{"compound": "bare Ru(0001) versus methylated amorphous SiO2 (a model of SiOCH), with 2.8 Si-CH3 and 1.4 OH per nm²", "system": "initial uptake of (1-ethyl-1,4-cyclohexadiene)(ethylbenzene)ruthenium after the inhibitor acetic acid (100 Pa; a full layer wherever it stays), at 10 Pa precursor", "method": "transition-state theory on r2SCAN+rVV10 (no better than guessing on published processes)", "remark": "this method missed its lab check on sticking probabilities; first steps on ideal surfaces, not a film's selectivity; one patch of a glass that a learned potential made; the limits are for a further step that takes 1 s or no time; the slab may have a lower form; this approach missed its lab check on selectivity; uptake on Ru(0001) is rough; uptake on SiOCH may be too low", "lower limit of log_10[R_uptake(Ru(0001))/R_uptake(SiOCH)] at 150 °C": -17.6, "lower limit of log_10[R_uptake(Ru(0001))/R_uptake(SiOCH)] at 250 °C": -13.8, "lower limit of log_10[R_uptake(Ru(0001))/R_uptake(SiOCH)] at 350 °C": -11.2, "upper end of the range of log10(rate on Ru(0001) / rate on SiOCH) for uptake at 150 °C": -14.9, "upper end of the range of log10(rate on Ru(0001) / rate on SiOCH) for uptake at 250 °C": -9.0, "upper end of the range of log10(rate on Ru(0001) / rate on SiOCH) for uptake at 350 °C": -5.0}